Crystal & Symmetry & Case & Theory & Remark & CQ(⁶⁹Ga) [MHz] & ∫(ρ↑ − ρ↓) dV over the atom's Voronoi cell [electrons] \\
\hline
wurtzite GaN & P63mc & Sc on Ga's site next to interstitial N, charge +2, spin 1/2, about Cs symmetry, nucleus: Ga with 3 N at 1.87 Å, 2.56 Å from the atom with the most spin & PBEsol on HSE06 geometries & - & 104 & 0.000 \\
beta-gallium(III) oxide & - & vacancy-Hf pair (V(Ga)–Hf(Ga)), charge -1, spin 1/2, on the Ga site with 4 O at a mean 1.84 Å and the Ga site with 4 O at a mean 1.84 Å, about Cs symmetry, nucleus: Ga with 6 O at 1.93 to 2.11 Å, 1.99 Å from the atom with the most spin, mean of 2 alike & DD-PBE0 on HSE06 geometries & this charge is never the stable one & 10.8 & -0.007 \\
4H-silicon carbide & - & Sc-Ga pair (Sc(Si)–Ga(Si)), 4H polytype, charge -1, spin 1/2, on the hexagonal site of Si and the quasi-cubic site of Si, about Cs symmetry, nucleus: Ga with 4 C at 1.98 to 2.00 Å, part of the defect, 2.0 Å from the atom with the most spin & r2SCAN on HSE06 geometries & - & 15.7 & 0.003 \\
HZO (HfZrO4) & Pc & La-Ga pair (La(Hf)–Ga(Hf)), polar orthorhombic phase, Hf and Zr in alternate (001) planes, charge -1, spin 1/2, about C1 symmetry, nucleus: Ga with 4 O at 1.88 to 1.93 Å, part of the defect, 2.81 Å from the atom with the most spin & r2SCAN on HSE06 geometries & this charge is never the stable one & -31.3 & -0.006 \\